According to harmonic transition-state theory on r²SCAN+rVV10//rev-vdW-DF2, the reaction Ni(acac)2* + H* → Ni(acac)* + Hacac* on Ni/Si-terminated NiSi(111) (Hacac: acetylacetone (enol), acac: acetylacetonate) (remark: the same calculation in rev-vdW-DF2 missed its lab check on barriers; an adsorbed state has a lower form, perhaps behind a barrier; only an estimate, as no saddle converged) has a log10 of the forward rate constant in s⁻¹ (200 °C, per site at unit coverages) of 1.2, a log10 of the forward rate constant in s⁻¹ (300 °C, per site at unit coverages) of 3.1 and a log10 of the forward rate constant in s⁻¹ (400 °C, per site at unit coverages) of 4.4.